Calculated properties

r2SCAN run on Zr3Rh2AuAl3 (space group P-62m) finished: phonon contribution to the basal-plane electrical resistivity at 300 K = 153.2 micro-ohm cm, c-axis ρe-ph at 300 K = 11.78 micro-ohm cm, EPC constant λ = 0.248, electronic mean free path at T = 300 K = 13.29 nm
PBEsol run on CdMn₂SnO₆ (space group R3) finished: net magnetization = 0.80 μB per atom
HSE06 run on ordered Mg₀.₅Zn₀.₅S (space group P3m1), +3% uniaxial deformation along [11̄00] finished: calculated direct gap Eg,dir = 3.516 eV
r2SCAN run on Hf3NbCN3 (space group P3m1) finished: heat of formation = -1.48 eV/atom
PBEsol run on BaBePH (space group P3m1) finished: calculated band gap = 1.32 eV
PBEsol run on V₂Ni₂GeSi (space group P4mm) finished: intrinsic resistivity at 300 K = 33.6 micro-ohm cm
HISS run on AgInSn₂ (space group P4/mmm), +6.75% shear, axes [100] and [001] finished: calculated band gap = 0.00 eV
r2SCAN run on SrCr2C2 (space group I4/mmm), +1% biaxial strain in the (001) plane finished: net magnetization = 0.82 μB per atom
PBEsol run on BeHg₃S₄ (space group P4̄3m) finished: harmonic mean of the directional hole effective masses = 0.865 m0, GH = 22.90 GPa, Young's modulus E in the Hill approximation = 61.75 GPa, highest phonon frequency at q = 0 for the cell used in the calculation = 480.1 cm⁻¹, E_mix (ref. BeS and HgS, both F4̄3m) = 43.64 meV/atom, Hill-averaged Poisson ratio = 0.348
PBEsol+D3(BJ) run on Li₁₂BiSb₃ (space group Pm3̄m) (remark: doubtful: it includes the strain energy of another functional's geometry) finished: heat of formation = -0.67 eV/atom
PET-OMat-S (machine-learned potential) run on Nb₅Mo₃ (space group P4/mmm), pressurized to 3 GPa (remark: without LO-TO splitting) finished: highest-frequency Γ mode without LO–TO splitting = 253 cm⁻¹
r2SCAN run on LuNbS4 (space group C2/c) finished: d_avg (S site to first-shell neighbours) = 2.401 Å
optB88-vdW run on LiZr₃ (space group Cmcm) finished: atomic volume = 21.6 Å^3/atom
r2SCAN run on CdZnSi₂SbP₃ (space group P1), pressurized to 8 GPa finished: calculated band gap = 1.09 eV
r2SCAN+rVV10 run on Li₂Al (space group Cmmm) finished: N(E) within ~0.2 eV of EF = 0.258 states/eV per atom
vdW-DF-cx run on Nb₃MoS₈ (space group R3m), under biaxial strain of -1.5% in the (0001) plane finished: N(E) within ~0.4 eV of EF = 0.646 states/eV per atom